First-principles data

SnZn$_4$GeSi$_2$N$_8$ (P1), -2% uniaxial strain along [100] / SevenNet-l3i5+D3(BJ) (machine-learned potential) / energy difference ΔE with respect to the unstrained lattice 4.075 meV per atom / applied uniaxial stress (σ > 0 for tension) -5.648 GPa
GeSiN$_2$O (Cm), -3.6% biaxial strain in the (001) plane / PBEsol / energy difference ΔE with respect to the unstrained lattice 29.58 meV per atom / mean in-plane stress (negative in compression) -10.53 GPa